First-principles data

gas-phase reaction Nb(NtBu)(NEt2)3 + NH3 → Nb(NtBu)(NH2)(NEt2)2 + HNEt2; ωB97M(2)//PBE0-D3(BJ) (remark: not checked against measurements; the barrier from the reactants' complex may be much higher); single-step enthalpy barrier at 298 K from separated reactants 31.5 kJ mol⁻¹
gas-phase reaction Ni(EtCp)2 → Ni(EtCp)(CH3) + cyclo[C(CH2)CHCHCHCH]; optB88-vdW//PBE0-D3(BJ) (remark: the same calculation in ωB97M-V missed its lab check on main-group barriers; the saddle lies below the separated products; a bond opens before this saddle, over an unknown barrier); activation enthalpy at 298 K (one step) 225.3 kJ mol⁻¹
the gas-phase ligand exchange CuI + SiH2Cl2 → CuCl + SiH2ClI; CCSD(T)//ωB97X-D3(BJ) (remark: not checked against measurements; the saddle lies below the separated products; its basis overbinds saddles with such heavy atoms, so the barrier is probably too low); singlet TS enthalpy relative to isolated reactants (T = 298 K) 1.8 kJ mol⁻¹
the gas-phase reaction AlH2(nPr) → AlH + C3H8; r2SCAN-D4//PBE0-D3(BJ) (remark: not checked against measurements); enthalpy of activation at 298 K (one step) 215.8 kJ mol⁻¹
vapor-phase ligand metathesis of MoO2I2 with SiH2Cl2 giving MoO2ClI and SiH2ClI; PW6B95-D3(BJ)//ωB97X-D3(BJ) (remark: not checked against measurements); singlet TS enthalpy relative to isolated reactants (T = 298 K) 98.0 kJ mol⁻¹
the gas-phase oxidative addition Ir(CH2CHCH2)(CO)3 + H2O → IrH(CH2CHCH2)(OH)(CO)3; PW6B95-D3(BJ)//ωB97X-D3(BJ) (remark: the same calculation in ωB97M-V missed its lab check on activation energies); singlet TS enthalpy relative to isolated reactants (T = 298 K) 192.4 kJ mol⁻¹
the gas-phase reaction TiCp(NMe2)3 + H2 → TiCpH(NMe2)2 + HNMe2; CCSD(T)//PBE0-D3(BJ) (remark: not checked against measurements); single-step enthalpy barrier at 298 K from separated reactants 125.6 kJ mol⁻¹
the gas-phase reaction Al(CH3CH(CH2)CH3)3 → AlH(CH3CH(CH2)CH3)2 + CH3C(CH2)CH3; RPBE//PBE0-D3(BJ) (remark: the same calculation in ωB97M-V missed its lab check on main-group barriers); activation enthalpy at 298 K (one step) 90.7 kJ mol⁻¹
gas-phase reaction CH3CH(CH3)OH → CH3CHCH2 + H2O; CCSD(T)//PBE0-D3(BJ) (remark: the same calculation in ωB97M-V missed its lab check on main-group barriers); activation enthalpy at 298 K (one step) 271.5 kJ mol⁻¹
gas-phase reaction SiMe(NMe2)3 + NH3 → Si(NH2)(NMe2)3 + CH4; r2SCAN-D4//PBE0-D3(BJ) (remark: not checked against measurements; the barrier from the reactants' complex may be much higher); single-step enthalpy barrier at 298 K from separated reactants 216.2 kJ mol⁻¹
gas-phase reaction Al(dmap)I2 → Al(CH3)I2 + CH3N(CH3)CH2CHO, dmap: 1-dimethylamino-2-propoxide; ωB97M(2)//PBE0-D3(BJ) (remark: the same calculation in ωB97M-V missed its lab check on main-group barriers; the saddle lies below the separated products); activation enthalpy at 298 K (one step) 289.5 kJ mol⁻¹
gas-phase reaction MoOCl4 + Si(OH)2(OSiH3)2 → Mo(OSi(OH)(OSiH3)2)(OH)Cl4, second reactant: a molecular model of a geminal silanol; surface modeled: silica; r2SCAN-D4//ωB97X-D3(BJ) (ωB97X-V for some structures) (remark: not checked against measurements); singlet TS enthalpy relative to isolated reactants (T = 298 K) 66.6 kJ mol⁻¹
the gas-phase ligand exchange TiI4 + SiH2Cl2 → TiHI3 + SiHCl2I; r2SCAN-D4//ωB97X-D3(BJ) (remark: not checked against measurements); singlet TS enthalpy relative to isolated reactants (T = 298 K) 107.5 kJ mol⁻¹
the gas-phase ligand exchange SiHCl3 + BH3 → SiH2Cl2 + BH2Cl; r2SCAN-D4//ωB97X-D3(BJ) (remark: not checked against measurements); singlet TS enthalpy relative to isolated reactants (T = 298 K) 35.0 kJ mol⁻¹
gas-phase reaction cyclo[C(CH3)(SiI3)CHCHCHCH] → cyclo[C(CH2)CHCHCHCH] + SiHI3; PBE0-D3(BJ) (remark: the same calculation in ωB97M-V missed its lab check on main-group barriers); activation enthalpy at 298 K (one step) 307.2 kJ mol⁻¹; activation entropy at 298 K and 1 bar (one step) -1 J/(mol K)
gas-phase reaction Al(CH3)2Cp → Al(CH2)Cp + CH4; PBE0-D3(BJ) (remark: the same calculation in ωB97M-V missed its lab check on main-group barriers); activation enthalpy at 298 K (one step) 294.7 kJ mol⁻¹; activation entropy at 298 K and 1 bar (one step) -15 J/(mol K)
the gas-phase oxidative addition Pt(CH3)2(cod) + SiH4 → PtH(SiH3)(CH3)2(cod), cod: 1,5-cyclooctadiene; PBE0-D3(BJ)//ωB97X-D3(BJ) (remark: the same calculation in ωB97M-V missed its lab check on activation energies); singlet TS enthalpy relative to isolated reactants (T = 298 K) 51.4 kJ mol⁻¹
gas-phase reaction Hf(NEtMe)(OMe)3 → HfH(OMe)3 + MeN=CHMe; CCSD(T)//PBE0-D3(BJ) (remark: not checked against measurements; the saddle lies below the separated products); enthalpy of activation at 298 K (one step) 167.6 kJ mol⁻¹
abstraction reaction MoF6 + H → MoF5 + HF in the gas phase; PBE0-D3(BJ)//ωB97X-D3(BJ) (remark: the same calculation in ωB97M-V missed its lab check on activation energies); doublet TS enthalpy relative to isolated reactants (T = 298 K) 21.0 kJ mol⁻¹
gas-phase reaction SbH2(NiPr2) → SbH2(NHiPr) + propene; r2SCAN-D4//PBE0-D3(BJ) (remark: not checked against measurements); enthalpy of activation at 298 K (one step) 245.8 kJ mol⁻¹
the gas-phase reaction Zr(tBu)(NMe2)3 → ZrH(NMe2)3 + Me2C=CH2; ωB97M(2)//PBE0-D3(BJ) (remark: not checked against measurements); enthalpy of activation at 298 K (one step) 131.2 kJ mol⁻¹
the gas-phase reaction SiI3OCH(CH3)2 → CH3CHCH2 + SiI3OH; ωB97M-V//PBE0-D3(BJ) (remark: this method missed its lab check on main-group barriers); activation enthalpy at 298 K (one step) 215.5 kJ mol⁻¹
gas-phase reaction AlH(CH3)2 → AlH(CH2) + CH4; ωB97M(2)//PBE0-D3(BJ) (remark: the same calculation in ωB97M-V missed its lab check on main-group barriers); activation enthalpy at 298 K (one step) 328.0 kJ mol⁻¹
the gas-phase abstraction Zn(CH3)2 + CH3 → Zn(CH2)(CH3) + CH4; PW6B95-D3(BJ)//ωB97X-D3(BJ) (remark: the same calculation in ωB97M-V missed its lab check on activation energies); doublet TS enthalpy relative to isolated reactants (T = 298 K) 41.5 kJ mol⁻¹